a shorted capacitor of tetragonal (P42/nmc) Hf0.5Zr0.5O2 (100) between Rh(110) electrodes, 8 cation planes thick, ordered alloy, clamped to the polar phase's lattice, pseudocubic indices, fourfold axis in the plane along the polar phase's long axis, fcc Rh strained to fit the film, abrupt single-domain model, at the wider of its two interfaces; r2SCAN+rVV10 (remark: not checked against measurements; the film didn't stay uniform, so its phase and any polarization are only the starting ones; the film reconstructed here); distance from the film's outermost cations to the electrode's first plane: 2.74 Å; buckling of the electrode's first plane: 0.33 Å; Bader charge of the nearer half of the electrode: 0.18 e/nm²; mean Bader charge of the film's outermost O: -1.20 e; greatest height of the film's O beyond its outermost cations: 1.01 Å